Computed values

GaAl3BP5 (space group R3m), +2% biaxial (0001) strain at constant perpendicular cell length / r2SCAN+rVV10 / strain energy per atom: 10.33 meV/atom / average in-plane stress (σ_xx + σ_yy)/2 (tensile > 0): 4.258 GPa
GaN, +4.5% shear deformation between [0001] and [1-100] / PET-OMAD-S (machine-learned potential) / strain energy per atom: 6.297 meV/atom / shear stress τ: 3.889 GPa
WZ GaAs, under biaxial strain of -1.5% in the (11-20) plane / Tersoff (force field) / strain energy per atom: 4.350 meV/atom / average in-plane stress (σ_xx + σ_yy)/2 (tensile > 0): -2.045 GPa
Cd5S4Se (space group Cm), +4.5% axial strain in the [010] direction / GGA-PBEsol / strain energy per atom: 7.471 meV/atom / applied uniaxial stress (σ > 0 for tension): 2.110 GPa
InGaBi2S2 (space group Cm), +1.12% shear deformation between [001] and [010] / BEEF-vdW / strain energy per atom: 0.180 meV/atom / shear stress τ: 0.162 GPa
Mg2CuAlSe4 (space group I-42m), under biaxial strain of -3% in the (100) plane / r2SCAN+D4+SOC / strain energy per atom: 8.765 meV/atom / average in-plane stress (σ_xx + σ_yy)/2 (tensile > 0): -2.025 GPa
KNaPb2Br6 (space group R3), +1.6% axial strain in the [1-100] direction / PET-OMat-S+D3(BJ) (machine-learned potential) / strain energy per atom: 0.351 meV/atom / applied uniaxial stress (σ > 0 for tension): 0.199 GPa
BeCu2SiS4 (space group I-42m), +3% biaxial (100) strain at constant perpendicular cell length / r2SCAN+D4 / strain energy per atom: 18.37 meV/atom / average in-plane stress (σ_xx + σ_yy)/2 (tensile > 0): 5.594 GPa
YGaN2 (space group P-4m2), -0.5% axial strain in the [100] direction / r2SCAN meta-GGA / strain energy per atom: 0.195 meV/atom / applied uniaxial stress (σ > 0 for tension): -0.766 GPa
NaLiCdO2 (space group P3m1), under biaxial strain of -3% in the (11-20) plane / r2SCAN meta-GGA / strain energy per atom: 9.426 meV/atom / average in-plane stress (σ_xx + σ_yy)/2 (tensile > 0): -4.226 GPa
hexagonal-diamond Ge (space group P63/mmc), under biaxial strain of -1.2% in the (11-20) plane / rSCAN / strain energy per atom: 3.642 meV/atom / average in-plane stress (σ_xx + σ_yy)/2 (tensile > 0): -2.139 GPa
CdHfN2 (space group R-3m), +1.6% biaxial (0001) strain at constant perpendicular cell length / WC / strain energy per atom: 9.920 meV/atom / average in-plane stress (σ_xx + σ_yy)/2 (tensile > 0): 7.594 GPa
PbTiF6 (space group Fm-3m), +1.5% axial strain in the [001] direction / r2SCAN meta-GGA / strain energy per atom: 1.736 meV/atom / applied uniaxial stress (σ > 0 for tension): 1.759 GPa
hexagonal CdSe, -2.25% axial strain in the [11-20] direction / bond-order (force field) / strain energy per atom: 2.874 meV/atom / applied uniaxial stress (σ > 0 for tension): -1.504 GPa
KLuSe2 (space group P-3m1), +2% biaxial strain in the (10-10) plane / r2SCAN+D3(BJ)-ATM+SOC / strain energy per atom: 6.023 meV/atom / average in-plane stress (σ_xx + σ_yy)/2 (tensile > 0): 1.687 GPa
Ca2SSe (space group R-3m), +0.75% axial strain in the [0001] direction / MS-PBEl / strain energy per atom: 0.367 meV/atom / applied uniaxial stress (σ > 0 for tension): 0.594 GPa
Sr2AlNbO6 (space group Fm-3m), +3% biaxial strain in the (111) plane / PET-OMAD-S (machine-learned potential) / strain energy per atom: 22.58 meV/atom / average in-plane stress (σ_xx + σ_yy)/2 (tensile > 0): 9.891 GPa
InGa6P7 (space group Imm2), under biaxial strain of +0.8% in the (001) plane / MACE-MPA-0 (machine-learned potential) / strain energy per atom: 1.019 meV/atom / average in-plane stress (σ_xx + σ_yy)/2 (tensile > 0): 0.934 GPa
Hf2TiPt9 (space group P-3m1), -2.25% biaxial (0001) strain at constant perpendicular cell length / PET-OMAD-S (machine-learned potential) / strain energy per atom: 30.09 meV/atom / average in-plane stress (σ_xx + σ_yy)/2 (tensile > 0): -14.96 GPa
NiCoO2 (space group R-3m), +3.6% biaxial strain in the (0001) plane, other dimensions held / rigid-ion Morse (force field) / strain energy per atom: 14.75 meV/atom / average in-plane stress (σ_xx + σ_yy)/2 (tensile > 0): 4.547 GPa
SrY2F8 (space group C2/m), -1.5% [001] uniaxial strain, lateral dimensions fixed / r2SCAN meta-GGA / strain energy per atom: 1.559 meV/atom / applied uniaxial stress (σ > 0 for tension): -2.572 GPa
WMo3Se8 (space group P-6m2), +1.5% axial strain in the [11-20] direction / GFN1-xTB (tight binding) (remark: doubtful: it relaxed to a cell whose proportions differ from the given one's by over 8%) / strain energy per atom: 1.758 meV/atom / applied uniaxial stress (σ > 0 for tension): 1.884 GPa
FeNbF6 (space group Fm-3m), under biaxial strain of +1% in the (001) plane / PET-OMat-S (machine-learned potential) / strain energy per atom: 1.723 meV/atom / average in-plane stress (σ_xx + σ_yy)/2 (tensile > 0): 1.550 GPa
Ca2Cu2PAs (space group P-6m2), +1.6% uniaxial strain along [1-100], other dimensions held / r2SCAN meta-GGA / strain energy per atom: 2.687 meV/atom / applied uniaxial stress (σ > 0 for tension): 2.828 GPa